crystal; space group; system; functional; E(ε) − E(0) [meV per atom]; tension-positive uniaxial stress [GPa]
ordered In0.5Ga0.5As0.5P0.5; P-4m2; -0.75% uniaxial strain along [001]; r²SCAN-L; 0.786; -0.581